First-principles data

| compound | symmetry | case | functional | remark | result |
|---|---|---|---|---|---|
| Ag5Bi2O6 | P-31m, #162 | manganese-for-silver substitution (Mn_Ag) (3-fold site), sublattice concentration 1/15 | HSE06 | - | density of states within about 0.4 eV of the Fermi level 0.002 states/eV per atom; net spin moment of the cell 3 μB; largest spin moment on one atom 2.485 μB |
| ordered Hf0.5Ti0.5MoN | Pm, #6 | neutral titanium antisite on the hafnium site (Ti_Hf), supercell size: 24 atoms | r²SCAN+SOC | - | density of states within about 0.4 eV of the Fermi level 0.456 states/eV per atom |
| ordered InSn0.5Ge0.5Te2 | P2/m, #10 | bismuth-for-tellurium substitution (Bi_Te) (next to 2 Ge, 3 In and 1 Sn), 4.17% Bi-doped | HSE06 | - | density of states within about 0.4 eV of the Fermi level 0.335 states/eV per atom |
| Ni3Zn4 | P63/m, #176 | - | WC | - | density of states within about 0.4 eV of the Fermi level 0.577 states/eV per atom |
| SrCuTiH6 | F-43m, #216 | - | r2SCAN | - | density of states within about 0.4 eV of the Fermi level 0.533 states/eV per atom; spin polarisation near the Fermi level 80.30 %; largest spin moment on one atom 0.784 μB |
| Hf2TiTaN | P4/mmm, #123 | neutral tantalum antisite on the titanium site (Ta_Ti), supercell size: 30 atoms | r²SCAN+SOC | - | density of states within about 0.4 eV of the Fermi level 0.634 states/eV per atom |
| Zr7CrN8 | R-3m | neutral Cr-on-Zr antisite (site 1 of 4), 48-atom cell | r2SCAN | - | density of states within about 0.4 eV of the Fermi level 0.322 states/eV per atom; spin polarisation near the Fermi level -3.40 %; net spin moment of the cell 9.504 μB; largest spin moment on one atom 2.485 μB |
| gamma2-Mn5Al8 | R3m, #160 | indium-for-aluminum substitution (In_Al) (next to 8 Al and 3 Mn), sublattice concentration 1/16 | PBEsol | doubtful | density of states within about 0.4 eV of the Fermi level 0.666 states/eV per atom; net spin moment of the cell 0.026 μB; largest spin moment on one atom 1.455 μB |
| La2Ag3GaAl4 | P-4m2, #115 | - | r²SCAN+SOC | - | density of states within about 0.4 eV of the Fermi level 0.447 states/eV per atom |
| LaRh6Se8 | R-3 | - | r2SCAN | - | density of states within about 0.4 eV of the Fermi level 0.423 states/eV per atom |
| LaZnHfAs3 | P21/m, #11 | neutral arsenic antisite on the zinc site (As_Zn), supercell size: 24 atoms | HSE06 | - | density of states within about 0.4 eV of the Fermi level 0.158 states/eV per atom |
| NiAs-type NbS | P63/mmc, #194 | tellurium-for-sulfur substitution (Te_S), sublattice concentration 1/18 | PBEsol | - | density of states within about 0.4 eV of the Fermi level 0.618 states/eV per atom |
| GaAl6P3As4 | C2/m, #12 | magnesium-for-aluminum substitution (Mg_Al) (next to 5 As and 1 P), sublattice concentration 1/18 | r2SCAN | - | density of states within about 0.4 eV of the Fermi level 0.340 states/eV per atom |
| Ir4InSe8 | F-43m | - | PBEsol | - | density of states within about 0.4 eV of the Fermi level 0.503 states/eV per atom; shear modulus (Hill average) 19.73 GPa; Young's modulus (Hill average) 53.98 GPa; elastic constant C11 86.10 GPa; elastic constant C12 59.46 GPa; elastic constant C44 25.66 GPa |
| Ni2B | I4/mcm, #140 | cadmium-for-nickel substitution (Cd_Ni), sublattice concentration 1/16 | PBEsol | - | density of states within about 0.4 eV of the Fermi level 0.595 states/eV per atom |
| TiCr2 | Fd-3m, #227 | vanadium-for-chromium substitution, sublattice concentration 1/16 | BLYP | - | density of states within about 0.4 eV of the Fermi level 0.777 states/eV per atom |
| Nb3In | Pm-3n | V substituting for In, 25% V | PBEsol | - | density of states within about 0.4 eV of the Fermi level 1.055 states/eV per atom |
| Ta2Si | I4/mcm, #140 | zinc-for-silicon substitution (Zn_Si), sublattice concentration 1/8 | AM05 | - | density of states within about 0.4 eV of the Fermi level 0.586 states/eV per atom |
| Ba4Rh2Ag | I-42d, #122 | indium-for-silver substitution (In_Ag), sublattice concentration 1/4 | PBEsol | - | density of states within about 0.4 eV of the Fermi level 0.513 states/eV per atom |
| Pd4Ag5Sn3 | P3m1 | Li substituting for Ag (site 2 of 5), 1 in 20 | HSE06 | - | density of states within about 0.4 eV of the Fermi level 0.287 states/eV per atom |
| Mo5Si3 | C2/c, #15 | gold-for-molybdenum substitution (Au_Mo) (6-fold site), sublattice concentration 1/20 | vdW-DF2 | - | density of states within about 0.4 eV of the Fermi level 0.684 states/eV per atom |
| Ba6O5F | C2/m, #12 | phosphorus-for-oxygen substitution (P_O) (site 2 of 3), sublattice concentration 1/15 | PBEsol | - | density of states within about 0.4 eV of the Fermi level 0.155 states/eV per atom |
| Ti5Ru4Pd | P4/mmm, #123 | - | r2SCAN | - | density of states within about 0.4 eV of the Fermi level 0.599 states/eV per atom |
| Pt12GaSn3 | P4/mmm | neutral Sn-on-Pt antisite (site 2 of 5), 32-atom cell | r²SCAN+SOC | - | density of states within about 0.4 eV of the Fermi level 0.447 states/eV per atom |